Calculated properties

## CdAs2 (P2_1/c, No. 14)
HSEsol results
computed minimum direct band gap: 0.569 eV

## SrHfP2 (R3m, No. 160), (11-20) facet, film 7.6 angstroms in thickness
HSE06 results
computed minimum direct band gap: 0.983 eV

## CsAuSe2S (C2/c), (001) surface, 14.1 Å film
HSE06 results
computed minimum direct band gap: 2.652 eV

## ZnTa2O6 (Imm2, No. 44), (100) facet, film 8.4 angstroms in thickness
HISS results
computed minimum direct band gap: 5.656 eV
lab value: bulk ZnTa2O6 (Pbcn): band gap = 4.36 eV

## Ca2BiF (P4/nmm, No. 129), (001) facet, film 8.8 angstroms in thickness
HSEsol+SOC results
computed minimum direct band gap: 0.955 eV

## In2GeTe6 (C2/c, No. 15)
N12-SX results
computed minimum direct band gap: 1.171 eV

## KLiO (Cmce, No. 64)
HSEsol results
computed minimum direct band gap: 3.931 eV

## SnPtS2Te2 (Imm2, No. 44), (110) facet, film 10.8 angstroms in thickness
HSE06 results
computed minimum direct band gap: 0.749 eV